First-principles data

r2SCAN predicts that tetragonal rhenium gallium silicide ReGaSi in P4/nmm has a computed direct band gap of 0.94 eV.

HSE06 gives BeGaBO4 in R-3 a computed direct band gap of 6.31 eV.